Simulation summary

r2SCAN+rVV10 gives a two-dimensional crystal of SnW2Te2S2Se2 (remark: doubtful: it includes the strain energy of another functional's geometry) an energy of mixing from W2SnS4Se2 and W2SnTe4Se2 as such sheets of -13.36 meV/atom.